Calculated properties

crystal	system	theory	total energy per atom referenced to zero strain [meV per atom]	⟨σ$_{∥}$⟩ (tension positive) [GPa]
alpha-Ti$_{3}$AlC$_{2}$	(0001)-plane biaxial strain: -1%	PET-MAD-S 1.6 (machine-learned potential)	2.831	-3.565